Calculated properties

| crystal | system | functional | remark | κ_lat at room temperature with the defect modeled as a pure force-constant perturbation [W/(m·K)] |
|---|---|---|---|---|
| 4H-SiC | Fe atom occupying a C lattice site (Fe_C), 4H, C(k) site, q = +1, 1 unpaired electron, off-site Fe resembling an interstitial next to a vacancy, phonon scattering by free carriers neglected, 1e20 defects/cm³, orientationally averaged | HSE06 (partly with r2SCAN force constants) + T-matrix and Boltzmann transport | the same calculation in r2SCAN missed its lab check on dopants that give free carriers; the defect's scattering is probably a little low; leaves out scattering by the defect's spin or reorientation; may not be converged in the phonon mesh; from a small supercell, whose images affect the defect strongly | 196 |